Calculated properties

HSE06//r2SCAN+rVV10 predicts that the reaction 1/2 H2(g) → H(surface) on 4H-polytype SiC(0001) with a single H on each top Si atom, after it has adsorbed 12.2 H per nm² (0.98 nm² cell) (remark: r2SCAN+rVV10 missed its lab check on metals; a rebuilt layer, which a real surface needn't reach; on the hexagonally stacked one of this polytype's two terraces) has a mean reaction energy between zero coverage and this coverage of 0.16 eV and a mean ΔE_rxn from 8.1 nm⁻² up to this coverage of 0.21 eV.